Computed values

Compound	Case	Functional	Remark	Result
indium on the silicon site near the interface of a-SiO2 on a-InGaZnO4	site in the amorphous SiO2 film, 0.9 Å off interface 2, CN = 4 (O)	HSE	one site in one model; includes a wider rearrangement of the stack; involves a charge at which the stack's own anions bond to each other; not converged with the cell's size; this method missed its lab check	E(+1/0) − EV, with EV of amorphous InGaZnO4 0.07 eV; trap depth below the conduction band of amorphous InGaZnO4, +1/0 transition 2.55 eV; E(+1/0) − EV, with EV of amorphous SiO2 1.17 eV; trap depth below the conduction band of amorphous SiO2, +1/0 transition 6.30 eV
N on O's site near the interface of amorphous Al2O3 on amorphous InGaZnO4	2.7 Å into the amorphous InGaZnO4 from interface 2, at a site bonded to 1 Ga + 2 In + 1 Zn	TASK	one site in one model; the glass itself may hold the carrier; the defect moves or rebonds away from this site; not converged with the cell's size; an unsure charge correction; the same calculation in HSE06 missed its lab check	E(+5/+4) − EV, with EV of amorphous InGaZnO4 0.65 eV